- VRhZn (space group No. 129), (001) plane strained biaxially by -3%, remaining dimensions unchanged: DFT (PBEsol) (remark: without LO-TO splitting) highest optical phonon frequency at Γ 370 1/cm
- La$_2$TlTe (space group No. 63): r2SCAN+D4 E$_{form}$ -1.21 eV per atom
- Ag$_2$MgI$_4$ (space group No. 111): DFT (PBEsol) wavenumber of the lowest-lying optical phonon at the Brillouin zone centre (negative if imaginary) 25.52 1/cm, average electronic part of the relative permittivity 4.560, orientationally averaged refractive index in the long-wavelength limit 2.135, Δn (n$_e$ − n$_o$) -0.024
- Sr$_5$CaAg$_4$Zn$_2$ (space group No. 12): r2SCAN meta-GGA wavenumber of the lowest-lying optical phonon at the Brillouin zone centre (negative if imaginary) 33.42 1/cm
- Mg$_2$WCu$_3$ (space group No. 123), with the lattice vectors of Mg$_2$WRh$_3$: r2SCAN meta-GGA ρλ along the c-axis 17.98 10⁻¹⁶ Ω m²
- Tl$_2$O$_2$ClI (space group No. 25): HSE06+D3(BJ) E$_{form}$ -0.69 eV per atom
- Mg$_2$Zn$_2$OTe$_3$ (space group No. 8): MACE-MPA-0 (machine-learned potential) wavenumber of the lowest-lying optical phonon at the Brillouin zone centre (negative if imaginary) -156.7 1/cm
- Pt$_4$S$_2$Se$_5$Te (space group No. 156): HSE06+D3(BJ) (remark: doubtful: it relaxed to a cell whose proportions differ from the given one's by over 8%) DOS near E$_F$ (about ±0.4 eV) 0.209 states/eV per atom